Calculated properties

We ran PBEsol on LaUAs2 (P4/mmm, #123) and found that its density of states within about 0.2 eV of the Fermi level is 1.938 states/eV per atom, its mean Fermi velocity is 1.113 10⁵ m/s, its spin polarisation near the Fermi level is 83.66 %, its shear modulus (Hill average) is 43.10 GPa, its Young's modulus (Hill average) is 110.3 GPa and its elastic constant C11 is 133.8 GPa.
When the (100) surface of Hf2TiNbN4 (I-4m2) (8.8 Å film) is calculated with HSE06, the density of states within about 0.2 eV of the Fermi level is 0.265 states/eV per atom.
When ZrVAg(110) (P4/nmm, #129) (t_film = 8.6 Å) is calculated with PBEsol, the density of states within about 0.2 eV of the Fermi level is 1.148 states/eV per atom.
We ran r2SCAN on La5Se4S (I4/mmm, #139) and found that its density of states within about 0.2 eV of the Fermi level is 0.577 states/eV per atom.